When a Mg dopant on a Fe site in FeIr₃ (space group Pm3̄m, #221) (substitution level 1/8) is calculated with PBEsol+DMFT, the maximum dynamically screened moment of a d shell in the paramagnetic state is 1.099 Bohr magnetons and the largest instantaneous d-shell magnetic moment is 2.125 Bohr magnetons.
We ran PBEsol+DMFT on a Rh dopant on a Si site in D03 Mn₃Si (x_Rh = 12.5%) (remark: doubtful: the result may owe much to the strain of another method's geometry) and found that its maximum dynamically screened moment of a d shell in the paramagnetic state is 2.752 Bohr magnetons and its largest instantaneous d-shell magnetic moment is 3.096 Bohr magnetons.
We ran PBEsol+DMFT on Ni₅Co₆ (space group C2/m, #12) and found that its maximum dynamically screened moment of a d shell in the paramagnetic state is 0.964 Bohr magnetons, its largest instantaneous d-shell magnetic moment is 1.655 Bohr magnetons and its quasiparticle mass enhancement is 2.349.
We ran PBEsol+DMFT on BaFeRhAs₂(100) (space group I4̄m2, #119) (4.0 Å slab) and found that its maximum dynamically screened moment of a d shell in the paramagnetic state is 2.206 Bohr magnetons and its largest instantaneous d-shell magnetic moment is 2.500 Bohr magnetons.
When O substituting for C in V3C (space group Cmcm) (1 in 6) is calculated with PBEsol+DMFT, the maximum dynamically screened moment of a d shell in the paramagnetic state is 0.151 Bohr magnetons and the largest instantaneous d-shell magnetic moment is 1.842 Bohr magnetons.
We ran PBEsol+DMFT on a Ni dopant on a Sn site in Cu₃Sn (space group P6₃/mmc, #194) (substitution level 1/6) and found that its maximum dynamically screened moment of a d shell in the paramagnetic state is 0.196 Bohr magnetons and its largest instantaneous d-shell magnetic moment is 0.982 Bohr magnetons.
When CoPtPdNi (space group I4̄m2, #119) is calculated with PBEsol+DMFT, the maximum dynamically screened moment of a d shell in the paramagnetic state is 1.696 Bohr magnetons, the largest instantaneous d-shell magnetic moment is 1.943 Bohr magnetons and the quasiparticle mass enhancement is 4.041.
We ran PBEsol+DMFT on a neutral O vacancy (site 6 of 8) in NbTi3O8 (space group Cm) (36-atom cell) and found that its maximum dynamically screened moment of a d shell in the paramagnetic state is 0.179 Bohr magnetons and its largest instantaneous d-shell magnetic moment is 1.436 Bohr magnetons.